HSE06 run on LiLu2CuSe4 in Pm finished: calculated direct gap Eg^dir = 2.45 eV, calculated band gap with SOC = 2.19 eV
HSE06 run on Mg2InSbTe2 in Cmc21 finished: calculated direct gap Eg^dir = 1.65 eV, crystallographic density Dx = 4.35 g/cm³